Calculated properties

crystal & case & method & remark & calculated ε̄_p(min) − EV of the in-gap P p level, minority spin [eV] & calculated lower band edge of the minority-spin P p defect band within the gap, above EV [eV] & calculated top of the minority-spin P p impurity band in the band gap, measured from the valence band maximum [eV] & percent occupancy of the minority-spin P p level in the forbidden gap [%] & P projection of the minority-spin P p-like in-gap band [%] \\
\hline
HfS2 (P-3m1) with P on 2.08% of the S sites (6.2×10²⁰ cm⁻³) & bulk layered crystal, periodic array of neutral dopants, at the undoped r2SCAN+rVV10 lattice, no spin-orbit coupling & HSE06 on r2SCAN+rVV10 geometries & not checked against measurements; the valence band edge is ill-defined & 0.95 & 0.92 & 0.95 & 0.0 & 34 \\